r2SCAN+rVV10 run on CsI3Cl2 (Amm2, #38) (remark: without LO-TO splitting) finished: highest-frequency Γ mode without LO–TO splitting = 253 cm⁻¹